Simulation summary

According to a collision-limit estimate on r2SCAN-D4//PBE0-D3(BJ), the gas-phase reaction LaCp3 → LaCp2 + Cp (remark: not checked against measurements) has a log10 of an upper bound on the high-pressure rate constant in s⁻¹ at 200 °C of -22.2, a log10 of an upper bound on the high-pressure rate constant in s⁻¹ at 300 °C of -14.5 and a log10 of an upper bound on the high-pressure rate constant in s⁻¹ at 400 °C of -9.2. According to a collision-limit estimate on ωB97M-V//PBE0-D3(BJ), the gas-phase reaction Bi(SiH3)3 → Bi(SiH3)2 + SiH3 (remark: not checked against measurements) has a log10 of an upper bound on the high-pressure rate constant in s⁻¹ at 300 °C of -1.7 and a log10 of an upper bound on the high-pressure rate constant in s⁻¹ at 400 °C of 1.3. At the level of a collision-limit estimate on ωB97M-V//PBE0-D3(BJ), the gas-phase reaction TaCl5(NCMe) → TaCl5 + MeCN (NCMe: acetonitrile) (remark: not checked against measurements) shows a log10 of an upper bound on the high-pressure rate constant in s⁻¹ at 200 °C of 8.8, a log10 of an upper bound on the high-pressure rate constant in s⁻¹ at 300 °C of 10.3 and a log10 of an upper bound on the high-pressure rate constant in s⁻¹ at 400 °C of 11.4. At the level of a collision-limit estimate on CCSD(T)//PBE0-D3(BJ), the gas-phase reaction VI3 → VI2 + I (remark: not checked against measurements; the program warned about an electronic state) shows a log10 of an upper bound on the high-pressure rate constant in s⁻¹ at 400 °C of -0.3.